Calculated properties

HSEsol predicts that Pb6 Se5 Te1(101̄0) surface (space group P3̄m1, no. 164) (3.8 Å thick film) has a calculated band gap of 1.19 eV.
HISS gives a slab cut parallel to the (010) plane of yttrium orthoaluminate (~11 Å thick, indexed on the ordered crystal's axes, outermost O replaced by Se) a calculated band gap of 2.19 eV.
HSE06+D3(BJ) gives a sheet of USb2O6 (space group C2/m) (2 layers) a calculated band gap of 3.12 eV.
HSEsol gives RbNaHgF6 (space group P312) (remark: doubtful: the cells may differ in a second way, such as a distortion that only some of them made, so their differences needn't come from the stated change) a calculated band gap of 0.00 eV.